CuRbF6 (R-3m) by r2SCAN meta-GGA => formation energy -1.60 eV/atom